Computed values

Ag3CdGa2Te6 (Pm), (100) surface, slab: large / BEEF-vdW, on RPBE's structures (remark: relaxed again to a volume 11% larger than its try's) / adsorption energy of COOH by BEEF-vdW: -0.42 eV / adsorption energy of HCOO by BEEF-vdW: -0.38 eV / adsorption energy of COOH less that of HCOO by BEEF-vdW: -0.04 eV
NiAg6Au17 (Immm), (101) surface / BEEF-vdW, on RPBE's structures / adsorption energy of COOH by BEEF-vdW: -0.39 eV / adsorption energy of COOH less that of HCOO by BEEF-vdW: 0.30 eV / adsorption energy of HCOO by BEEF-vdW: -0.69 eV